Crystal  Space group  System  experiment  Method  Remark  Result
GeSb2Te4  R3m  +2% uniaxial strain along [11-20]  -  r2SCAN+rVV10  -  wavenumber of the lowest-lying optical phonon at the Brillouin zone centre (negative if imaginary) 34.33 cm^-1
magnesium cadmium sulfide (MgCd2S3)  P-3m1, No. 164  (0001) plane strained biaxially by -0.5%  -  DFT-r2SCAN  -  wavenumber of the lowest-lying optical phonon at the Brillouin zone centre (negative if imaginary) 78.73 cm^-1; Tr(κL)/3 at 300 K 2.399 W m-1 K-1; lattice thermal conductivity perpendicular to the c axis at 300 K 2.492 W m-1 K-1; lattice thermal conductivity parallel to c (300 K) 2.213 W m-1 K-1; average κL at 300 K (isotopically pure) 2.411 W m-1 K-1
cadmium zinc selenide (CdZn5Se6)  P3m1, No. 156  at the lattice parameters of MgZn5Se6  -  DFT-PBEsol  -  wavenumber of the lowest-lying optical phonon at the Brillouin zone centre (negative if imaginary) 26.97 cm^-1
LaRh3Al2 intermetallic  P6/mmm, No. 191  -  -  PET-OMat-S (machine-learned potential)  -  wavenumber of the lowest-lying optical phonon at the Brillouin zone centre (negative if imaginary) 24.73 cm^-1
magnesium silver bromide (MgAgBr3)  R-3, No. 148  at the lattice parameters of MgAgCl3  -  DFT-r2SCAN  -  wavenumber of the lowest-lying optical phonon at the Brillouin zone centre (negative if imaginary) -29.07 cm^-1; average ε∞ 4.181; directionally averaged long-wavelength refractive index 2.045; double refraction (ne − no) -0.091
ordered PbSe0.8Te0.2  R-3m, No. 166  (0001) plane strained biaxially by +1%  -  SevenNet-0 (machine-learned potential)  -  wavenumber of the lowest-lying optical phonon at the Brillouin zone centre (negative if imaginary) 24.22 cm^-1
La2Ir2Ag intermetallic  Immm, No. 71  -  -  PET-OMat-S (machine-learned potential)  -  wavenumber of the lowest-lying optical phonon at the Brillouin zone centre (negative if imaginary) 54.89 cm^-1
H2InI5  P1, No. 1  -  -  r2SCAN+D3(BJ)  -  wavenumber of the lowest-lying optical phonon at the Brillouin zone centre (negative if imaginary) 27.37 cm^-1
ordered Si0.5Ge0.5  R-3m, No. 166  (11-20) plane strained biaxially by +2%  -  Tersoff (force field)  -  wavenumber of the lowest-lying optical phonon at the Brillouin zone centre (negative if imaginary) 83.96 cm^-1
NbPd  P4/nmm  -  -  DFT-PBEsol  -  wavenumber of the lowest-lying optical phonon at the Brillouin zone centre (negative if imaginary) 136.1 cm^-1
Zr2RhHg  P4/mmm  -  -  optB86b-vdW  doubtful: it relaxed to a cell whose proportions differ from the given one's by over 8%  wavenumber of the lowest-lying optical phonon at the Brillouin zone centre (negative if imaginary) 78.68 cm^-1
NiAu intermetallic  P4/nmm, No. 129  8 GPa  -  DFT-PBEsol  -  wavenumber of the lowest-lying optical phonon at the Brillouin zone centre (negative if imaginary) 90.01 cm^-1
ordered CdS0.25Se0.75  R-3m, No. 166  -  -  DFT-r2SCAN  -  wavenumber of the lowest-lying optical phonon at the Brillouin zone centre (negative if imaginary) -44.45 cm^-1
4H-Ag  P63/mmc  +2% biaxial strain in the (0001) plane  -  DFT-PBEsol  -  wavenumber of the lowest-lying optical phonon at the Brillouin zone centre (negative if imaginary) 56.64 cm^-1
c-BP  -  [001], [110] shear strain component = +4.5%  unstrained BP (cubic, F-43m): thermal conductivity 500 W/(m K) (298 K)  DFT-r2SCAN  -  wavenumber of the lowest-lying optical phonon at the Brillouin zone centre (negative if imaginary) 792.8 cm^-1; Tr(κL)/3 at 300 K 444.8 W m-1 K-1; average κL at 300 K (isotopically pure) 499.2 W m-1 K-1
Li3Tl  Fm-3m  +1% biaxial strain in the (111) plane, other dimensions held  -  PET-OMAD-S (machine-learned potential)  -  wavenumber of the lowest-lying optical phonon at the Brillouin zone centre (negative if imaginary) 177.4 cm^-1
potassium gadolinium telluride (KGdTe2)  R-3m, No. 166  -  -  DFT-r2SCAN  -  wavenumber of the lowest-lying optical phonon at the Brillouin zone centre (negative if imaginary) 87.70 cm^-1
In2S3  C2/m  -  -  r2SCAN+D3(BJ)  -  wavenumber of the lowest-lying optical phonon at the Brillouin zone centre (negative if imaginary) -48.92 cm^-1
Ca2SnGeS4  P2/m, No. 10  at the lattice parameters of Ca2SnGeSe4  -  DFT (LDA)  -  wavenumber of the lowest-lying optical phonon at the Brillouin zone centre (negative if imaginary) -84.26 cm^-1
strontium tin sulfide (Sr2SnS4)  P21/m, No. 11  -  -  PET-MAD-S 1.6 (machine-learned potential)  -  wavenumber of the lowest-lying optical phonon at the Brillouin zone centre (negative if imaginary) -70.18 cm^-1
ordered Hg0.5Zn0.5Te  I-42d, No. 122  4.5 GPa  -  DFT-PBEsol  -  wavenumber of the lowest-lying optical phonon at the Brillouin zone centre (negative if imaginary) 15.42 cm^-1
rubidium silver copper sulfide (RbAg2CuS2)  I4/mmm, No. 139  -  -  DFT-HSE06  -  wavenumber of the lowest-lying optical phonon at the Brillouin zone centre (negative if imaginary) -31.68 cm^-1
LaCa4Mg intermetallic  P4/mmm, No. 123  -  -  SevenNet-0 (machine-learned potential)  -  wavenumber of the lowest-lying optical phonon at the Brillouin zone centre (negative if imaginary) 35.21 cm^-1
magnesium zirconium nitride (MgZr3N)  Pmmm, No. 47  8 GPa  -  DFT-HSE06  -  wavenumber of the lowest-lying optical phonon at the Brillouin zone centre (negative if imaginary) 150.8 cm^-1